r2SCAN+rVV10//rev-vdW-DF2 run on surface step Ru(p-cymene)(1,3-chd)* → Ru(cyclo[C(C(CH3)2)CHCHC(CH3)CHCH])(1,3-chd)* + H* on CO-precovered Ru(0001) (5.7 CO nm⁻²), 1.59 nm² cell, chd: 1,3-cyclohexadiene, cymene: p-cymene (remark: the same calculation in rev-vdW-DF2 missed its lab check on clean surfaces' barriers; any barrier to entering the layer is left out) finished: energy of the transition state relative to the gas-phase reactant = -2.01 eV